First-principles data

Cl substituting for W at the coincidence interface of tetragonal WSi2(110) with Si-terminated 3C-SiC(111) (one solute atom per 0.71 nm², matched at 4:9 surface cells, rotated by 0.2°, SiC strained by -1.7% and -2.5%) was studied in r2SCAN meta-GGA (remark: this method missed its lab check; an idealized interface, with no sites tried inside the SiC), where its Rice-Wang change in the work of separation per solute atom (negative if embrittling) (solute on the WSi2 fracture surface) equals -2.92 eV and its change in the work of separation per area (solute on the WSi2 fracture surface) equals -0.66 J/m².

Within rev-vdW-DF2, the reaction HCO* → CH* + O* on Si-terminated NiSi2(111) (remark: not checked against measurements) is found to have a reaction energy (each species adsorbed separately) of 0.11 eV.

the gas-phase dissociation ZrCpH2 → ZrH2 + Cp was studied in ωB97M-V//ωB97X-D3(BJ) (remark: not checked against measurements), where its bond dissociation energy at 0 K equals 4.71 eV.

Within optB88-vdW//r2SCAN+rVV10, the reaction Ru(EtCp)2 → C14H17Ru* + H* (by C-H scission; Ru(EtCp)2 = bis(ethylcyclopentadienyl)ruthenium) on Ru(0001) (clean surface) (1.01 nm² of surface per supercell) (remark: not checked against measurements) is found to have a reaction energy (from the separated reactants to the adsorbed products, with the surface annealed) of -2.28 eV.

the MoCl* + H* → Mo* + HCl* step on the Si-terminated (110) facet of Mo3Si was studied in r2SCAN+rVV10//rev-vdW-DF2 (remark: this method puts whole depositions too far uphill), where its reaction energy (each species adsorbed separately) equals 1.90 eV.

Within r2SCAN + transition-state theory with a kT/h prefactor, vacant O site near the boundary between non-crystalline HfO2 and non-crystalline SiO2 (5.5 Å into the amorphous HfO2 from interface 1, total charge 0, reaction: the O vacancy + H2 → 2 H on its cations) (remark: one path at one site in one model; not checked against measurements) is found to have a log10 of the zero-point-corrected reverse rate per second (at 125 °C) of -15.2 and a log10 of the zero-point-corrected reverse rate per second (at 400 °C) of -3.5.

Within rev-vdW-DF2, the band of the Si-O stretch of OH bonded to Si (mixed with the bend of OH bonded to Si; the higher in wavenumber of 2 such; one mode per cell) at the reacting site before the step O-H* + O-SiH3* → (O)2SiH2* + H2 (earlier: SiH3(NiPr2) binds at O-H and loses NiPr2 as HNiPr2) on amorphous SiO2 surface carrying 4.1 × 10¹⁴ OH/cm² (computational cell 1.5 nm² in area) (remark: such values missed their lab check in r2SCAN+rVV10; one small patch, and a learned potential made the glass) is found to have a harmonic wavenumber of 966 cm-1.

Within HSE06 hybrid DFT, a germanium dopant on a nitrogen site in AlN (net magnetization 1 μB (q = 0), 0 μB (q = -1)) (remark: such energies were too low in their lab check) is found to have a vertical emission energy if radiative (electron capture at charge 0) of 1.93 eV, a vertical photoionization energy (electron release from charge -1) of 3.34 eV, a vertical emission energy if radiative (hole capture at charge -1) of 2.26 eV and a vertical photoionization energy (hole release from charge 0) of 3.67 eV.